Simulation summary

Q: What does r²SCAN, on the structure from r²SCAN+D4, of the electrons alone give for hexagonal Cl5Sb (P6_3/mmc, no. 194)?
A: The refractive index in r2SCAN is 1.691 and the birefringence in r2SCAN is 0.088.

Task: estimate the r²SCAN, on the structure from HSE06, of the electrons alone, at long wavelengths result for tetragonal N2Na2Ti (P4/nmm, no. 129).
Answer: refractive index in r2SCAN 2.465 and birefringence in r2SCAN 0.197

Q: What does r²SCAN, on the structure from HSE06, of the electrons alone, at long wavelengths give for orthorhombic C2LaNaO6 (Pmc2_1, no. 26)?
A: The refractive index in r2SCAN is 1.700 and the birefringence in r2SCAN is 0.130.

Q: What does r²SCAN, on the structure from HSE06, of the electrons alone, at long wavelengths give for enargite-type Cu3PS4?
A: The refractive index in r2SCAN is 2.862 and the birefringence in r2SCAN is 0.075.

Q: What does r²SCAN, on the structure from HSEsol, of the electrons alone, at long wavelengths give for orthorhombic Ca2N2Pd (Cmc2_1, no. 36)?
A: The refractive index in r2SCAN is 2.918 and the birefringence in r2SCAN is 0.585.

Q: What does r²SCAN, on the structure from r²SCAN+rVV10, of the electrons alone, at long wavelengths give for tetragonal B2HgS4 (I-4, no. 82)?
A: The refractive index in r2SCAN is 2.663 and the birefringence in r2SCAN is 0.167.

Task: estimate the r²SCAN, on the structure from r²SCAN, of the electrons alone, at long wavelengths result for monoclinic Ag2C4CdN4 (P2/m, no. 10).
Answer: refractive index in r2SCAN 1.822 and birefringence in r2SCAN 0.167

As measured, GaN (wurtzite, P63mc) has a refractive index of 2.29 (at 1240 nm).
Task: estimate the r²SCAN, on the structure from r²SCANh, of the electrons alone, at long wavelengths result for trigonal GaN (P3m1, no. 156).
Answer: refractive index in r2SCAN 2.329 and birefringence in r2SCAN 0.018